First-principles data

| Compound | Case | Functional | Result |
|---|---|---|---|
| the intermediate in the aqueous cleavage of the Si-C bond of Si(OH)3-CH2F (a cluster model of a low-k film, as made or after a plasma) by HF | 3 further explicit waters, etchant at 1 mol/L, associative path; at this point: adduct | ωB97M-V/SMD//B3LYP-D4 | Si-C Wiberg bond order (bond to the leaving group) 0.72; intrinsic atomic orbital charge on the central Si 1.82 e; intrinsic atomic orbital charge on the leaving C -0.38 e; Si-F Wiberg bond order (new bond) 0.46 |
| first transition state in the aqueous oxidation of the Si-C bond of Si(OH)2F-CH3 (a cluster model of a low-k organosilicate) by H2O2 with F⁻ | 3 further explicit waters, etchant at 1 mol/L, its parts already together, multistep oxidation; at this point: Si-O forms and 2 H transfers | ωB97M-V/SMD//B3LYP-D4 | Si-C Wiberg bond order (bond to the leaving group) 0.77; intrinsic atomic orbital charge on the central Si 1.84 e; intrinsic atomic orbital charge on the leaving C -0.94 e; Si-O Wiberg bond order (forming bond) 0.33 |
| second intermediate in the aqueous cleavage of the Si-C bond of SiF3-CH2OH (a cluster model of a low-k film, as made or after a plasma) by F⁻ | 3 further explicit waters, etchant at 1 mol/L, associative path; at this point: adduct | ωB97M-V/SMD//B3LYP-D4 | Si-C Wiberg bond order (bond to the leaving group) 0.69; intrinsic atomic orbital charge on the central Si 1.89 e; intrinsic atomic orbital charge on the leaving C -0.48 e; Si-O Wiberg bond order (new bond) 0.33 |